Calculated properties

Q: What does harmonic transition-state theory on optB88-vdW//rev-vdW-DF2 give for CH₃C(C)C(CH)CH₃(a) → CH₃C(C)C(C)CH₃(a) + H(a) on the Ru(101̄1) facet (remark: the same calculation in rev-vdW-DF2 missed its lab check on barriers)?
A: The log10 of the forward rate constant in s⁻¹ (200 °C) is 9.6, the log10 of the forward rate constant in s⁻¹ (300 °C) is 10.3, the log10 of the forward rate constant in s⁻¹ (400 °C) is 10.8 and the log10 of the backward rate constant in s⁻¹ (300 °C, per site at unit coverages) is 5.3.

Task: estimate the r²SCAN+rVV10 result for SiF4 adsorbed on bare C54-TiSi2(001) (coverage 0.64 per nm², intact) (remark: not checked against measurements; the thin slab distorts; the surface is metastable, as it has a lower form; a bond of the surface opens).
Answer: adsorption energy (negative if bound) -1.41 eV

Q: What does r²SCAN with semicore states give for a Ga atom (bonded to 5 O at 1.90 to 2.00 Å) in InGaZnO₄ (amorphous) (quenched sample no. 2, free of defects) (remark: such values missed their lab check; a learned potential made the glass; the sign means little, as η is near 1)?
A: The quadrupole coupling C_Q of ⁷¹Ga is 10.8 MHz.

Task: estimate the HISS result for missing O atom near the interface of amorphous HfO₂ with amorphous InGaZn₄O₇ (at a depth of 0.9 Å in amorphous InGaZn₄O₇ from interface 2, with 1 Hf, 1 In and 2 Zn nearest neighbors) (remark: one site in one model; shallow levels aren't counted; a nearby site is lower; a lower state of another sort isn't counted; a lower structure may be missing).
Answer: stable charge with the Fermi level at the VBM of amorphous InGaZn4O7 2 e and stable charge with the Fermi level at the CBM of amorphous InGaZn4O7 0.00 e

Q: What does r²SCAN ΔSCF on r²SCAN+rVV10 geometries give for a surface Co atom (bonded to H and 9 Co; level with the adsorbate-free surface's top heavy atom; one of 4 alike) beside reacted CoCp2 (split into C10H8Co (on Co) and 2 × H (on Co)) on bare Co(0001) surface (surface concentration Γ = 1.19 nm⁻²) (remark: its lab check passed, but had no case like this; other products may be lower; about the mean of a spin-split line)?
A: The core-level Co 2p3/2 binding-energy shift (relative to the substrate's own line) is -0.06 eV, the initial-state part of the Co 2p3/2 shift (relative to the substrate's own line) is -0.06 eV and the final-state (screening) part of the Co 2p3/2 shift (relative to the substrate's own line) is 0.00 eV.

Task: estimate the HSE result for the (Sb_Si + Zn_Si) complex in elemental silicon-I (charge 0, spin 1/2, about Cs symmetry, nucleus: Si with 4 Si at 2.36 to 2.37 Å, 2.36 Å from the atom with the most spin, mean of 2 alike) (remark: probably depends on the cell's size; the isotropic part lacks core polarization).
Answer: isotropic ²⁹Si hyperfine coupling a -5.87 MHz and axial ²⁹Si hyperfine coupling b (A∥ = a + 2b) -4.93 MHz

Task: estimate the r²SCAN+rVV10 result for a Si_As center in monoclinic arsenic(III) selenide (4e site, 3-fold Se coordination, ⟨d⟩ = 2.42 Å).
Answer: unpaired electrons (charge +1) 0.0, unpaired electrons (charge 0) 1, unpaired electrons (charge -1) 0.0 and local moment on the Si atom (charge 0, in its PAW sphere) 0.22 μB

Task: estimate the ωB97X-D3(BJ) result for gaseous HfCl3(Me-amd) (name: trichloro(N,N'-dimethylacetamidinato)hafnium).
Answer: zero-point energy 3.694 eV

Q: What does r²SCAN+rVV10 give for a free-standing (010) film of 10 cation layers cut from β (C2/m) Ga2O3 (indexed on a 12.2 × 3.0 × 5.8 Å cell, with 4 H2O taken up on each face per 69 Å² cell) (remark: not checked against measurements)?
A: The energy relative to the bulk β (C2/m) phase and free H2O at 0 K is 27.9 meV per cation.

Q: What does r²SCAN+rVV10 give for an isolated slab with 2 metal-atom layers built from bulk P21/c ZrO₂ in the (100) orientation (before adsorption) (remark: not checked against measurements; the k-mesh can miss a band edge)?
A: The electron affinity (from the bulk band edge, mean of both faces) is 3.34 eV.

Task: estimate the scalar-relativistic MP2 result for an isolated pair of neutral Ru and Pt atoms (lowest electronic state found, head-on collision, by centre-of-mass energy) (remark: not checked against measurements; lacks spin-orbit coupling, which matters here; far from CCSD(T), as second order isn't enough).
Answer: distance of closest approach (at 1 eV) 1.774 Å, distance of closest approach (at 3 eV) 1.715 Å and distance of closest approach (at 10 eV) 1.592 Å

Task: estimate the HSE06 on r²SCAN geometries result for an In atom (neighbours O at 2.05, 2.09, 2.17, 2.17 and 2.28 Å; nearest metal In at 2.92 Å; 2.22 Å from the defect) at an O vacancy (charge +1; the missing O was bonded to 3 In; nearest metals In at 2.0 Å, In at 2.2 Å, In at 2.8 Å, Ga at 3.3 Å and Ga at 3.9 Å) in amorphous 1:2:1 indium-gallium-zinc oxide (remark: a learned potential made the glass; this form is never the stable one in HSE06).
Answer: net s spin on the atom (in its PAW sphere) 0.041 electrons, net p spin on the atom (in its PAW sphere) 0.040 electrons and net d spin on the atom (in its PAW sphere) 0.012 electrons

Q: What does PBE0-D3(BJ) give for gaseous BMe2(NHEt)?
A: The dipole moment is 1.33 D, the HOMO energy is -7.32 eV, the calculated HOMO-LUMO gap is 7.10 eV, the zero-point energy is 424.5 kJ/mol, the standard entropy at 298 K is 381 J/(mol K) and the harmonic wavenumber of the strongest infrared band is 1550 cm-1.

Task: estimate the GGA-PBEsol result for a Hᵢ center in wurtzite aluminium nitride (charge state +1).
Answer: distance from H to N (the nearest N) 1.02 Å, distance from H to Al (the nearest Al) 1.96 Å and distance from H to Al (the 2nd to 4th nearest Al) 2.34 Å

Q: What does r²SCAN give for C on Al's site next to interstitial H in α-Al2O3 (space group R-3c) (charge 0, C3 symmetry, atom: the defect's C, with 1 H and 3 O as neighbours)?
A: The single-atom (Einstein) wavenumber (stiffest axis, with all other atoms held) is 1287 cm-1, the single-atom (Einstein) wavenumber (middle axis, with all other atoms held) is 835 cm-1 and the single-atom (Einstein) wavenumber (softest axis, with all other atoms held) is 831 cm-1.

Q: What does r²SCAN give for the Σ53 (950)[001] symmetric tilt grain boundary in bcc Ta (remark: not checked against measurements; may depend on the cell's size)?
A: The work of separation to the crystal's plain, relaxed faces is 3.92 J/m².